Calculated properties

* hexagonal AsC2GaTi4 (P-6m2), (11-20)-oriented surface, 6.2 Å slab: DFT (r2SCAN) workfunction 3.57 eV